Simulation summary

r2SCAN+rVV10 run on amorphous SiO2 with 1.4 free OH per nm², ligand transfer O* + WOF4 → O-WOF3* + F*, which hands F to a top Si atom (originally bonded to 4 O), 1.45 nm² cell (remark: one patch of a glass that a learned potential made; the site is in a strained three-membered ring; the surface is metastable, as it has a lower form) finished: r(F-Si) at the TS, bond formed = 1.87 Å, r(W-O) at the TS, bond formed = 2.11 Å, r(W-F) at the TS, bond broken = 2.04 Å, lower bound on ν‡, the imaginary frequency at the saddle point = 121 cm⁻¹